At the PBEsol level, the (100) surface of Ta2Si in Pnma (13.4 Å film) shows a workfunction of 3.84 eV.
At the r2SCAN level, Ti_Zr in YZrN₂ in #166 (site fraction 1/7) shows a lattice parameter a of 3.309 Å, a lattice constant c of 16.42 Å, a mean dopant-site bond length (CN = 6) of 2.259 Å and a ΔV_atom/V_atom of -1.333 %.
At the PBEsol level, a mercuric selenide(100) slab in #31 (7.9-Å-thick slab) (remark: doubtful: the cells may differ in a second way, such as a distortion that only some of them made, so their differences needn't come from the stated change) shows a γ_surf of 0.02 J/m².
According to PET-OMat-S (machine-learned potential), a neutral Al-on-Nb antisite in SrNbIr2Al in I-4m2 (25-atom cell, from the pure elements) has a formation energy E_f of -0.58 eV.